DFT results

PBE0-D3(BJ)/SMD//B3LYP-D4 with no outer waters gives the aqueous conversion of [As(C3H2O4)(OH)4]⁻ (trigonal bipyramidal, singlet, ligand bound by 1 carboxyl O) to [AsO2(C3H3O4)(OH)]⁻ (tetrahedral, singlet, ligand bound by 1 carboxyl O, protonated at carboxyl O) (balanced by liquid water; ligand, in any protonation state: malonate) (remark: not checked against measurements) a standard Gibbs energy change at 25 °C of 4.9 kJ/mol. HSE06 on r2SCAN geometries predicts that an In atom (bonded to 6 O; 2.74 Å from the defect) at interstitial H (charge +1; as a hydroxyl; nearest metals Ga at 2.4 Å, Zn at 2.6 Å, Ga at 2.6 Å, In at 2.7 Å and In at 2.7 Å) in InGaZnO₄ quenched into the amorphous state at 270 K ps⁻¹ (remark: such values missed their lab check, which had only other elements; a learned potential made the glass) has a quadrupole coupling C_Q of ¹¹⁵In of -157 MHz. B2GP-PLYP-D3(BJ)//ωB97X-D3(BJ) gives gaseous IrMe2 (name: dimethyliridium) (remark: not checked against measurements; a ground state's spin is unsure) an adiabatic electron affinity of 1.13 eV and an anion vertical detachment energy of 1.09 eV. ωB97M-V/SMD//B3LYP-D4 predicts that the intermediate in the aqueous oxidation of the Si-H bond of Si(OSiH3)(SiH3)2-H (a cluster model of silicon's native oxide) by HO2⁻ (3 further explicit waters, etchant at 1 mol/L, multistep oxidation; at this point: adduct) has a Si-H Wiberg bond order (bond to the leaving group) of 0.88, an intrinsic atomic orbital charge on the central Si of 0.71 e and an intrinsic atomic orbital charge on the leaving H of -0.17 e.